Al₃Ta₃As₈ [P-6]; PET-OMat-S (machine-learned potential); Voigt–Reuss–Hill shear modulus: 8.13 GPa; modulus of elasticity (Hill average): 22.31 GPa; C11: 57.57 GPa; C12: 22.75 GPa; C13: 17.47 GPa; C33: 37.74 GPa
Ni2AgCu3 [Pm]; EAM (force field); Voigt–Reuss–Hill shear modulus: 22.87 GPa; modulus of elasticity (Hill average): 63.84 GPa; ν (Hill average): 0.396; longitudinal wave speed cL in a polycrystal: 3.827 km/s; transverse acoustic velocity vT in polycrystalline form: 1.591 km/s; Debye temperature from elastic constants: 229.5 K
Al₂PAs [R3m], fixed Ga₂PAs cell; PBE; Voigt–Reuss–Hill shear modulus: 44.18 GPa; modulus of elasticity (Hill average): 109.8 GPa; C11: 137.7 GPa; C12: 41.98 GPa; C13: 33.44 GPa
Sc₂AsN [Cm]; PET-OMAD-S (machine-learned potential); Voigt–Reuss–Hill shear modulus: 22.24 GPa; modulus of elasticity (Hill average): 61.73 GPa; ν (Hill average): 0.388; longitudinal wave speed cL in a polycrystal: 5.560 km/s; transverse acoustic velocity vT in polycrystalline form: 2.381 km/s; Debye temperature from elastic constants: 300.6 K
HfTiWN₃ [P3m1]; PET-MAD-S 1.6 (machine-learned potential) (remark: doubtful: it relaxed to a cell whose proportions differ from the given one's by over 8%); Voigt–Reuss–Hill shear modulus: 69.35 GPa; modulus of elasticity (Hill average): 188.1 GPa; C11: 282.2 GPa; C12: 159.5 GPa; C13: 190.5 GPa; C33: 342.1 GPa
Mg₂Zn₅STe₆ [R3m]; SevenNet-0+D3(BJ) (machine-learned potential); Voigt–Reuss–Hill shear modulus: 13.85 GPa; modulus of elasticity (Hill average): 37.79 GPa; C11: 68.85 GPa; C12: 37.12 GPa; C13: 32.11 GPa; C33: 76.07 GPa
CsCl-type MnHg [Pm-3m]; PBEsol (remark: not the ground state; doubtful); Voigt–Reuss–Hill shear modulus: 20.90 GPa; modulus of elasticity (Hill average): 58.32 GPa; C11: 96.09 GPa; ν (Hill average): 0.395
cubic perovskite calcium titanium oxide; PBE; Voigt–Reuss–Hill shear modulus: 103.9 GPa; modulus of elasticity (Hill average): 260.6 GPa; C11: 333.2 GPa; C12: 98.27 GPa; C44: 95.71 GPa; vs observed: CaTiO3 (perovskite, Pnma): shear modulus = 104 GPa (isotropic aggregate)
FeAu3 [Pm-3m]; EAM (force field) (remark: not the ground state); Voigt–Reuss–Hill shear modulus: 46.67 GPa; modulus of elasticity (Hill average): 128.9 GPa; C11: 218.1 GPa; C12: 162.0 GPa; C44: 65.65 GPa; ν (Hill average): 0.381
AsPTe₃ [C2/m]; PET-OMAD-S+D3(BJ) (machine-learned potential); Voigt–Reuss–Hill shear modulus: 23.65 GPa; modulus of elasticity (Hill average): 60.33 GPa; ν (Hill average): 0.276
Pb₂Mg₃As₂O₂ [I4/mmm]; PBEsol; Voigt–Reuss–Hill shear modulus: 42.75 GPa; modulus of elasticity (Hill average): 106.3 GPa; C11: 137.7 GPa; C12: 65.41 GPa; C13: 39.28 GPa; C33: 86.54 GPa
NbRu₃O₈ [R-3]; MACE-MPA-0 (machine-learned potential); Voigt–Reuss–Hill shear modulus: 83.03 GPa; modulus of elasticity (Hill average): 225.3 GPa; C11: 391.9 GPa; C12: 174.8 GPa; C13: 238.3 GPa; C33: 282.3 GPa
Ga₃PAsSb [P3m1]; LDA (remark: doubtful); Voigt–Reuss–Hill shear modulus: 39.02 GPa; modulus of elasticity (Hill average): 98.57 GPa; C11: 123.2 GPa; C12: 47.99 GPa; C13: 34.06 GPa; C33: 145.2 GPa
TaNb₃N₄ [C2]; MACE-MPA-0 (machine-learned potential); Voigt–Reuss–Hill shear modulus: 156.1 GPa; modulus of elasticity (Hill average): 408.0 GPa
Nb₂Ru₃Ag [R-3m]; PET-OMat-S (machine-learned potential); Voigt–Reuss–Hill shear modulus: 78.11 GPa; modulus of elasticity (Hill average): 208.9 GPa; C11: 336.2 GPa; C12: 191.0 GPa; C13: 139.1 GPa; C33: 323.7 GPa
YSc₂GaN₄ [P4/mmm], fixed YSc₂InN₄ cell; PBE; Voigt–Reuss–Hill shear modulus: 100.6 GPa; modulus of elasticity (Hill average): 240.8 GPa; C11: 301.7 GPa; C12: 23.04 GPa; C13: 88.28 GPa